ωB97M-V//ωB97X-D3(BJ) run on gas-phase dissociative ionization e⁻ + SnH3(tBu) → SnH2(tBu)⁺ + H + 2 e⁻ (remark: not checked against measurements) finished: 0 K thermochemical threshold energy = 10.03 eV
ωB97M-V//ωB97X-D3(BJ) run on gas-phase DI process e⁻ + SnCl₄(OH₂) → 2e⁻ + SnCl₄⁺ + H₂O (remark: not checked against measurements) finished: 0 K thermochemical threshold energy = 11.55 eV
ωB97M-V//ωB97X-D3(BJ) run on gas-phase dissociative electron attachment e⁻ + V(O)Me2 → VMe2 + O⁻ (remark: not checked against measurements; unsure, as CCSD(T) disagrees) finished: 0 K thermochemical threshold energy = 4.75 eV
CCSD(T)//ωB97X-D3(BJ) run on the gas-phase dissociative electron attachment e⁻ + PdS → Pd + S⁻ (remark: not checked against measurements) finished: 0 K thermochemical threshold energy = 0.65 eV
ωB97M-V//ωB97X-D3(BJ) run on gas-phase dissociative ionization e⁻ + MoCl3(NEt2) → MoCl2(NEt2)⁺ (rearranged) + Cl + 2 e⁻ (remark: not checked against measurements) finished: 0 K thermochemical threshold energy = 11.00 eV
B2GP-PLYP-D3(BJ)//ωB97X-D3(BJ) run on polar dissociation of an isolated AsH₂(OH) molecule to AsH₂⁺ and OH⁻ by electron impact (remark: not checked against measurements) finished: 0 K thermochemical threshold energy = 10.84 eV
ωB97M-V//ωB97X-D3(BJ) run on gas-phase dissociative electron attachment e⁻ + EtCOMe → CH3C(O)CH2 + CH3⁻, parent molecule: 2-butanone (remark: not checked against measurements) finished: 0 K thermochemical threshold energy = 3.53 eV
B2GP-PLYP-D3(BJ)//ωB97X-D3(BJ) run on electron-induced fragmentation of a free BCl₂(OSiH₃) molecule into BCl₂ + SiH₃O⁺ + 2e⁻ with the ion in a rearranged structure (remark: not checked against measurements) finished: 0 K thermochemical threshold energy = 12.53 eV
PBE0-D3(BJ)//ωB97X-D3(BJ) run on the gas-phase dissociative electron attachment e⁻ + SnMe2(OH)2 → SnMe2(OH)⁻ + OH (remark: not checked against measurements) finished: 0 K thermochemical threshold energy = 2.14 eV
r2SCAN-D4//ωB97X-D3(BJ) run on gas-phase ion-pair dissociation e⁻ + CrOCl → CrO⁺ + Cl⁻ + e⁻ (remark: not checked against measurements) finished: 0 K thermochemical threshold energy = 9.25 eV
B2GP-PLYP-D3(BJ)//ωB97X-D3(BJ) run on gas-phase dissociative ionization e⁻ + Mo(NtBu)(NH2) → Mo(NtBu) + NH2⁺ + 2 e⁻ (remark: not checked against measurements; a ground state's spin is unsure; spin-contaminated) finished: 0 K thermochemical threshold energy = 15.14 eV
B2GP-PLYP-D3(BJ)//ωB97X-D3(BJ) run on gas-phase dissociative electron attachment e⁻ + In(SiMe3)Cl2 → InCl2 + SiMe3⁻ (remark: not checked against measurements) finished: 0 K thermochemical threshold energy = 2.12 eV
CCSD(T)//ωB97X-D3(BJ) run on the gas-phase dissociative electron attachment e⁻ + GeCl2(PH3) → GeCl(PH3) + Cl⁻ (remark: not checked against measurements) finished: 0 K thermochemical threshold energy = 0.36 eV
ωB97M-V//ωB97X-D3(BJ) run on gas-phase dissociative ionization e⁻ + iPrNH2 → iPr + NH2⁺ + 2 e⁻, parent molecule: isopropylamine finished: 0 K thermochemical threshold energy = 14.70 eV
PBE0-D3(BJ)//ωB97X-D3(BJ) run on the gas-phase ion-pair formation e⁻ + GeOI → GeI⁺ + O⁻ + e⁻ (remark: not checked against measurements) finished: 0 K thermochemical threshold energy = 9.95 eV
PBE0-D3(BJ)//ωB97X-D3(BJ) run on gas-phase dissociative ionization e⁻ + AuMe2 → AuMe + CH3⁺ + 2 e⁻ (remark: not checked against measurements) finished: 0 K thermochemical threshold energy = 11.12 eV